| Compound | Space group | Functional | Minimum energy spacing between the highest and second-highest valence bands near the band edge [eV] |
|---|---|---|---|
| sodium hexafluorobismuthate (NaBiF₆) | R-3 | r2SCAN+rVV10 | 0.00 |